Calculated properties

Within HSE06 ΔSCF on r²SCAN geometries, the nearest metal to an H on metal at an O vacancy holding one H (charge +1) in amorphous In-Ga-Zn oxide (In:Ga:Zn = 5:1:3) (remark: not checked against measurements; a learned potential made the glass; some sites aren't minima in HSE06; some sites include a lasting rearrangement of the glass) is found to have a scatter (1σ) of the core-level In 3d binding-energy shift (over 6 sites where that is In) of 0.33 eV. Within RPBE, CuAuSn (I4/mmm) is found to have a lattice constant a of 4.2151 Å and a lattice constant c of 13.0937 Å. Aniline adsorbed on silicon (100)-(2×1) surface in which every dimer carries one OH group and one hydrogen atom (OH always on the same side of the row) (1.18 nm² of surface per supercell) was studied in HSE06-D3(BJ)//r²SCAN+rVV10 (remark: not checked against measurements), where its molecular adsorption energy (negative if bound) equals -0.84 eV. Ti4P3 (I-43d) (r2SCAN lattice parameters and atomic positions) was studied in HSE06 + Boltzmann transport with a constant mean free path (remark: the same calculation in r2SCAN missed its lab check), where its ordinary weak-field Hall coefficient at 295 K (negative if electron-like) equals -3.17 ×10⁻¹⁰ m³/C. The Si primary knock-on atom (PKA) in carborundum (SiC) (P6_3mc) (polytype 4H, site: one of the inequivalent positions, coordination: 4 C, cell: 192 atoms at 0 K, recoil direction: [-0.2 -0.8 1 0.35], angle to bonded-neighbor direction: 54°, impact parameter: 0.7 Å to Si lying 4.3 Å ahead, recoil energy: 67.5 eV, one run) was studied in r²SCAN molecular dynamics, where its potential energy over the perfect crystal's (at 3.67 fs) equals 6.10 eV, its potential energy over the perfect crystal's (at 5.28 fs) equals 9.14 eV, its potential energy over the perfect crystal's (at 7.5 fs) equals 11.35 eV, its potential energy over the perfect crystal's (at 10.97 fs) equals 16.15 eV, its potential energy over the perfect crystal's (at 16.72 fs) equals 32.18 eV and its potential energy over the perfect crystal's (at 24.44 fs) equals 27.11 eV. the gas-phase reaction iPr-dad → CH3CH(CH3)NCHCHNCHCH3 + CH3 (iPr-dad: 1,4-diisopropyl-1,4-diazabutadiene) was studied in r²SCAN-D4//PBE0-D3(BJ), where its reaction enthalpy at 298 K equals 246.6 kJ/mol. antipolar o-Hf0.5Zr0.5O2 (Pbca) with Ce substituted at 6.25% of the cation sites (Hf15Zr15Ce2O64 SQS supercell, one configuration, matched to the polar phase's (001) plane at +1% biaxial strain, own lowest-energy orientation) was studied in LDA (remark: not checked against measurements), where its energy relative to the polar Pca21 film equals -14.2 meV per formula unit. Within HSE06, an interstitial O2 molecule in a-InGaZnO of composition In:Ga:Zn = 3:1:1 (void-adjacent site where it sits as triplet O2 in charge state 0, neither O bonded to a metal) (remark: a learned potential made the glass; not checked against measurements, and a related check on crystals missed; one site in one model; includes a lasting rearrangement of the glass) is found to have an effective correlation energy U of 0.34 eV. The reaction N-H* + Ru(EtCp)2 → N-Ru(EtCp)* + EtCpH (Ru(EtCp)2 = bis(ethylcyclopentadienyl)ruthenium) at a full inhibitor layer of butylamine (bound by BuNH2 → C4H11N*; 1.7 per nm²), less one molecule per cell, on amorphous Si3N4 with 4.3 NH2 and 4.3 NH per nm² (1.16 nm² cell) was studied in r²SCAN+rVV10 (remark: not checked against measurements; its edge-sharing tetrahedra may be unusually reactive; one patch of a glass that a learned potential made; the separated products may be too high; the slab has a lower form), where its reaction energy (from the separated reactants to the separated products) equals 1.53 eV. The band of the Si-F stretch of F bonded to Si (mixed with the motion of the slab's own bonds; 8 modes per cell) on α-cristobalite SiO2(101) with 4.9 F per nm² (1.6 nm² cell) was studied in r²SCAN+rVV10 (remark: not checked against measurements), where its infrared intensity (per cell, field normal to the surface) equals 580 km/mol. Within one-shot HSE06 on r²SCAN+rVV10 orbitals and geometries, a slab model of the orthorhombic Pca21 ZrO2 (101) surface (free-standing, 8 cation layers) (c-axis polarization, 1 NH3 added to each side of the slab, in-plane cell area 37 Å²) (remark: not checked against measurements; includes the effect of the field from its faces' net charge; it may have no barrier to the lower form; only metastable) is found to have an excess energy per surface area (mean of both faces, relative to the crystal and free NH3 at 0 K) of 1.170 J/m², an energy relative to the bulk monoclinic (P21/c) phase and free NH3 at 0 K of 400.9 meV per cation and an energy change from the bare film (per NH3 taken up, negative if favorable) of -1.412 eV. La on Al's site in a stack of amorphous Al2O3 between Ru(0001) electrodes (8.9 Å from the electrode's outer plane at interface 2, in the amorphous Al2O3, at a site bonded to 4 O, 10.5×10¹³ per cm²) was studied in LAK (remark: one site in one model; the defect moves or rebonds away from this site; includes a wider rearrangement of the stack; not checked against measurements), where its formation energy at the electrode's Fermi level (against double hcp La and fcc Al) equals -0.27 eV. Within r²SCAN-D4//ωB97X-D3(BJ), the gas-phase ion-pair dissociation e⁻ + CoH(CO)4 → Co(CO)4⁺ + H⁻ + e⁻ (remark: not checked against measurements; the double hybrid and the other functionals disagree; a ground state's spin is unsure) is found to have a thermochemical threshold energy at 0 K of 10.11 eV. A Zn atom (neighbours O at 1.86, 1.91, 2.05 and 2.06 Å; nearest metal Zn at 2.71 Å; 4.7 Å from the defect) at an O vacancy (charge +1; the missing O was bonded to 4 Zn; nearest metals Zn at 1.7 Å, Zn at 2.0 Å, Zn at 2.4 Å, Zn at 2.5 Å and Zn at 3.4 Å) in amorphous In-Zn-O with In:Zn = 1:3 was studied in r2SCAN (remark: not checked against measurements; a learned potential made the glass; the isotropic part lacks core polarization; this form is never the stable one in HSE06), where its isotropic ⁶⁷Zn hyperfine coupling equals 19.6 MHz, its principal ⁶⁷Zn hyperfine value (smallest in size) equals 18.5 MHz, its principal ⁶⁷Zn hyperfine value (middle in size) equals 18.8 MHz and its principal ⁶⁷Zn hyperfine value (largest in size) equals 21.6 MHz. Within RPBE//rev-vdW-DF2, the (301) surface plane of cobalt monosilicide (CoSi) (P2_13) (outer planes as cut: Si/Si/Si2/Co at depths of 0.0/0.1/0.3/0.6 Å) (remark: not checked against measurements) is found to have a surface energy (at mid-range chemical potentials) of 1.9 J/m2. Within RPBE, near-interface Ge dangling bond (back bonds: 2 Ge, 1 O) in HfO2 on Ge(001) (0.4 Å into the Ge from interface 2, the lower (001) face of Ge against HfO2, total charge 0, reaction: Ge• + H2 → Ge-H + H) (remark: one path at one site in one model; the released atom ends up bonded, not free; the start is hardly a minimum; not checked against measurements) is found to have an energy of the initial state relative to the neutral dangling bond alone and H2 in the gas of 1.20 eV. Within RPBE//rev-vdW-DF2, the reaction Ir(C2H4)2* → Ir(C2H4)* + C2H4* on Si-terminated IrSi(011) (axes b < a < c) (remark: this method puts whole depositions too far uphill) is found to have a reaction energy (each species adsorbed separately) of 0.32 eV. YRu3B2 (P6/mmm) (r2SCAN structure) was studied in HSE06, where its ballistic conductance per area (across the (0001) plane) equals 0.871 ×10¹⁵ S/m², its ballistic conductance per area (across the (10-10) plane) equals 0.615 ×10¹⁵ S/m², its ballistic conductance per area (across the (11-20) plane) equals 0.625 ×10¹⁵ S/m² and its ballistic conductance per area (across the (10-11) plane) equals 0.799 ×10¹⁵ S/m². Within r²SCAN on HSE06 geometries, Co on Ga's site in beta-Ga2O3 (C2/m) (charge -1, spin 3/2, on the Ga site with 6 O at a mean 2.00 Å, about Cs symmetry, nucleus: O with 2 Ga at 1.81 Å and 1 Co at 2.00 Å, 2.0 Å from the atom with the most spin) is found to have a quadrupole coupling eQVzz/h of ¹⁷O of 5.68 MHz and a net spin on the atom (in its Voronoi cell) of 0.056 electrons. Within ωB97M-V//r²SCAN+rVV10, the reaction O-H* + HfCl4 → O-HfCl3* + HCl at a full inhibitor layer of butanethiol (bound by BuSH + OH* → C4H9S* + H2O; 3.3 per nm²), less one molecule per cell, on amorphous HfO2 with 6.7 OH per nm² (1.19 nm² cell) (remark: not checked against measurements; an unconfirmed saddle; one patch of a glass that a learned potential made) is found to have a transition-state energy (relative to the separated reactants) of -0.89 eV, an activation barrier (from the adsorbed state) of 0.90 eV and a shift of the transition-state energy by the inhibitor (inhibited less uninhibited surface, each at its best site) of 0.71 eV. Within PBE0-D3(BJ)//ωB97X-D3(BJ), the gas-phase dissociative electron attachment e⁻ + CuCp(SMe2) → Cu(SMe2) + Cp⁻ (remark: not checked against measurements) is found to have a thermochemical threshold energy at 0 K of 1.55 eV. wurtzite-structure GaN containing 16.7 at.% zinc and 16.7 at.% hafnium relative to total cations (σ = 0, single SQS configuration, Ga32Zn8Hf8N48) was studied in HSE06 (remark: the same calculation in r2SCAN+rVV10 missed its lab check), where its optical permittivity perpendicular to c equals 5.48 and its optical permittivity along c equals 5.65. Within DD-PBE0, N-doped amorphous In-Zn-O (one N_O, In:Zn = 5:1) (site: O, original bonds: O–In 2.09 Å, O–In 2.14 Å, O–In 2.19 Å) (remark: a learned potential made the glass; not checked against measurements, and a related check on crystals missed; one site in one model) is found to have a transition level below conduction band (+1/-1) of 0.11 eV and a transition level above valence band (+1/-1) of 2.36 eV. Within ωB97X-D3(BJ), gaseous Os(OH)⁺ (quintet, cation of: hydroxoosmium) is found to have a Hirshfeld charge on the Os atom of 0.93 e, a Hirshfeld charge on the hydroxo ligand of 0.07 e, a Hirshfeld spin population on the Os atom of 3.65 and a Hirshfeld spin population on the hydroxo ligand of 0.35. HfO2:Sr (Pca2₁, 3.12% cation-site substitution, 1.56% of O sites vacant for charge balance) (Hf31SrO63 SQS supercell, one configuration, matched to the polar phase's (001) plane at -3% biaxial strain, own lowest-energy orientation) was studied in PBEsol (remark: not checked against measurements), where its computed band gap (counting any defect levels) equals 3.7 eV. wurtzite-structure GaN containing 8.33 at.% beryllium and 8.33 at.% tin relative to total cations (σ = 0, single SQS configuration, Ga40Be4Sn4N48) was studied in HSE06 (remark: not checked against measurements), where its static permittivity perpendicular to c (at fixed strain) equals 9.81 and its static permittivity along c (at fixed strain) equals 11.04. Within transition-state theory on HSE06-D3(BJ)//r²SCAN+rVV10, the reaction O-TaCl4* + H2O → O-TaCl3(OH)* + HCl (co-reactant's ligand exchange; following O-H* + TaCl5 → O-TaCl4* + HCl; the grafted Ta is bonded to one O and one OH of the surface) on amorphous InGaZnO4 surface bearing 6.9 OH groups per nm² (slab model with a 1.16 nm² lateral cell) (remark: r2SCAN+rVV10 missed its lab check on barriers; a higher saddle may lie on the way; one patch of a glass that a learned potential made; other bonds change too) is found to have a log10 of the rate constant of crossing the barrier in s⁻¹ (from the adsorbed state, 100 °C) of -2.7, a log10 of the rate constant of crossing the barrier in s⁻¹ (from the adsorbed state, 200 °C) of 0.9, a log10 of the rate constant of crossing the barrier in s⁻¹ (from the adsorbed state, 300 °C) of 3.3 and a log10 of the rate constant of crossing the barrier in s⁻¹ (from the adsorbed state, 400 °C) of 5.0. gaseous RhCp(PMe3) (name: (cyclopentadienyl)(trimethylphosphine)rhodium) was studied in PBE0-D3(BJ)//ωB97X-D3(BJ) (remark: the singlet is spin-contaminated, so the true gap may differ much; a ground state's spin is unsure), where its electronic energy of the singlet relative to the triplet equals 0.12 eV. Within transition-state theory on rev-vdW-DF2//r²SCAN+rVV10, the reaction Mo(PhEt)2 → Mo(PhEt)* + PhEt* (Mo(PhEt)2 = bis(ethylbenzene)molybdenum) at a full inhibitor layer of trimethoxy(propyl)silane (bound by Si(nPr)(OMe)3 → SiC5H13O2* + CH3O*; 1.7 per nm²) on bare TiN(100) (1.78 nm² cell, gas at 10 Pa) (remark: not checked against measurements; from a constrained structure, not a true saddle; the final products' energy is unknown; with estimated vibrations) is found to have a log10 of the net rate per site in s⁻¹, ignoring competing reactions (150 °C) of -53.2, a log10 of the net rate per site in s⁻¹, ignoring competing reactions (250 °C) of -43.4 and a log10 of the net rate per site in s⁻¹, ignoring competing reactions (350 °C) of -36.7. Within harmonic transition-state theory on rev-vdW-DF2, CCN* -> C2* + N* on RhSi(011) with the MnP structure, Si-terminated, in the b < a < c setting (remark: this method missed its lab check on barriers) is found to have a log10 of the forward rate constant in s⁻¹ (200 °C) of -12.9, a log10 of the forward rate constant in s⁻¹ (300 °C) of -8.4, a log10 of the forward rate constant in s⁻¹ (400 °C) of -5.2 and a log10 of the backward rate constant in s⁻¹ (300 °C, per site at unit coverages) of 2.8. gaseous AlMe2(OSiMe3)⁺ (doublet, cation of: dimethyl(trimethylsiloxo)aluminium) was studied in ωB97X-D3(BJ), where its highest Hirshfeld spin population on one methyl ligand equals 0.70 and its Hirshfeld spin population on the trimethylsiloxo ligand equals 0.04. Within transition-state theory on rev-vdW-DF2//r²SCAN+rVV10 (no better than guessing on published processes), the initial uptake of (cyclopentadienyl)tris(dimethylamido)hafnium after the inhibitor butyl(dimethylamino)dimethylsilane (100 Pa; a layer with a one-molecule gap in each cell wherever it stays) on bare Cu(111) versus amorphous SiO2 with 4.1 OH per nm² (precursor at 10 Pa) (remark: this method missed its lab check on sticking probabilities; first steps on ideal surfaces, not a film's selectivity; one patch of a glass that a learned potential made; the slab has a lower form; this approach missed its lab check on selectivity; uptake on Cu(111) is rough; uptake on SiO2 may be too high) is found to have a log10 of the uptake rate on Cu(111) over that on SiO2 (150 °C) of -1.6, a log10 of the uptake rate on Cu(111) over that on SiO2 (250 °C) of -2.2 and a log10 of the uptake rate on Cu(111) over that on SiO2 (350 °C) of -1.9.